Calculated properties

DFT (PBEsol) run on beta-trisilicon tetranitride, V_N-O_N complex, lowest-energy state along the hop path (remark: a rival form or path lies close; the pair may not be bound; not checked against measurements) finished: V_rel (q = +2, EF = VBM) = -2.3 Å³, V_rel (q = +2, EF = CBM) = 2.0 Å³
CCSD(T)//ωB97X-D3(BJ) run on gas-phase dissociative ionization e⁻ + GaH2(NHMe) → GaH2⁺ + NHMe + 2 e⁻ (remark: not checked against measurements) finished: 0 K thermochemical limit for the reaction = 10.78 eV
PBEsol ΔSCF on HSE06 geometries run on 4H-SiC/SiO2 heterostructure formed on the polar faces, Si atom (bonded to 3 O at 1.71 to 1.84 Å; 0.0 Å from the defect's centre; 4.7 Å into the amorphous SiO2 from the interface at the Si face (0001) of 4H-SiC) at a Si dangling bond (backed by three O) (charge -1; 4.7 Å into the amorphous SiO2 from the interface at the Si face (0001) of 4H-SiC) in a stack (remark: atoms' shifts narrowly missed their lab check; one small model of the interface; the frozen core made Si's shifts 12% too large in test molecules; includes this model's interface dipole) finished: Si 2p XPS peak shift toward higher binding energy relative to the mean line inside defect-free 4H-SiC = -1.05 eV, ΔE_init(Si 2p) relative to the mean binding energy inside defect-free 4H-SiC = -2.21 eV, final-state shift ΔE_final(Si 2p) vs. the mean line inside defect-free 4H-SiC = 1.16 eV
harmonic transition-state theory on optB88-vdW//rev-vdW-DF2 run on reaction Si3H8* + Br* → SiH3SiH2SiH2* + HBr* on Si-terminated ZrSi2(021) (axes c < a < b) (remark: the same calculation in rev-vdW-DF2 missed its lab check on barriers; a pose with a barely broken bond is lower) finished: base-10 logarithm of the per-site forward rate constant in s⁻¹ at 200 °C and unit coverages = -5.6, base-10 logarithm of the per-site forward rate constant in s⁻¹ at 300 °C and unit coverages = -2.3, base-10 logarithm of the per-site forward rate constant in s⁻¹ at 400 °C and unit coverages = -0.1